{"compound": "adsorbate-free Ge(100) with buckled Ge-Ge dimers in a p(2×2) arrangement", "system": "surface Ge atom (bonded to 2 Ge, and to 2 O of the adsorbate; 0.6 Å below the adsorbate-free surface's top heavy atom; one of 2 alike) beside reacted O3 (split into O (on Ge) and O2 (on Ge)), coverage = 0.78/nm2", "method": "r2SCAN+rVV10", "remark": "other products may be lower", "min. Ge-Ge bond distance [Å]": 2.47, "maximum Ge–Ge bond length [Å]": 2.53, "shortest Ge–O bond length to the adsorbate [Å]": 1.83, "longest Ge–O(ads) bond length [Å]": 1.95}